## Sr2Co(SeO3)2Cl2 [P2_1/c, monoclinic]
r2SCAN+U results
quadrupole coupling size (Cl): 13.0 MHz
highest NQR line (Cl): 6.94 MHz

## La2NiIr4Ga3 [P-4m2, tetragonal]
r²SCAN results
quadrupole coupling size (Ni): 16.0 MHz
highest NQR line (Ni): 7.99 MHz

## Mg4Ru [I4/m, tetragonal]
r²SCAN results
quadrupole coupling size (Ru): 52.9 MHz
highest NQR line (Ru): 15.9 MHz

## Sr3Au4Al4 [I-43m, cubic]
r²SCAN results
quadrupole coupling size (Al): 2.19 MHz
highest NQR line (Al): 0.656 MHz

## Li2HgGa2I6 [P-1, triclinic]
r2SCAN+rVV10 results
quadrupole coupling size (Ga): 39.0 MHz
highest NQR line (Ga): 19.9 MHz

## V6CrAl2 [P-3m1, trigonal]
r²SCAN results
quadrupole coupling size (Al): 4.31 MHz
highest NQR line (Al): 1.27 MHz

## NaLiCoCl4 [C2, monoclinic]
r2SCAN+U+rVV10 results
quadrupole coupling size (Li): 0.111 MHz
highest NQR line (Li): 0.056 MHz
field gradient Vzz (Co): 6.18 ×10²¹ V/m²
field gradient's asymmetry (Co): 0.60
quadrupole coupling size (Co): 62.8 MHz
highest NQR line (Co): 12.9 MHz

## TaCoRhCu [Pmmm, orthorhombic]
r²SCAN results
quadrupole coupling size (Cu): 12.7 MHz
highest NQR line (Cu): 7.05 MHz

## Sr6AsN2Cl3 [C2/m, monoclinic]
r2SCAN+rVV10 results
quadrupole coupling size (N): 0.573 MHz
highest NQR line (N): 0.432 MHz

## La2MgNi4As3 [P-4m2, tetragonal]
r²SCAN results
quadrupole coupling size (Mg): 2.30 MHz
highest NQR line (Mg): 0.690 MHz

## Nb4CuSi [P4/mcc, tetragonal]
r²SCAN results
quadrupole coupling size (Cu): 2.94 MHz
highest NQR line (Cu): 1.47 MHz
field gradient Vzz (Si): 4.14 ×10²¹ V/m²
field gradient's asymmetry (Si): 0.00

## Ba2SbCl [Pnma, orthorhombic]
r2SCAN+rVV10 results
quadrupole coupling size (Cl): 2.57 MHz
highest NQR line (Cl): 1.34 MHz

## C16H14N2O6S2 [P2_1/c, monoclinic]
r2SCAN+rVV10 results
quadrupole coupling size (S): 10.6 MHz
highest NQR line (S): 5.30 MHz

## KSrPTe4 [P2_1/m, monoclinic]
r2SCAN+rVV10 results
quadrupole coupling size (Sr): 19.0 MHz
highest NQR line (Sr): 2.95 MHz
field gradient Vzz (P): -1.17 ×10²¹ V/m²
field gradient's asymmetry (P): 0.72

## Zr4CoSn [P4/mcc]
r²SCAN results
quadrupole coupling size (Co): 7.66 MHz
highest NQR line (Co): 1.64 MHz
field gradient Vzz (Sn): 17.9 ×10²¹ V/m²
field gradient's asymmetry (Sn): 0.00

## Sc5CoBi2 [Pbam, orthorhombic]
r²SCAN results
quadrupole coupling size (Bi): 113 MHz
highest NQR line (Bi): 18.5 MHz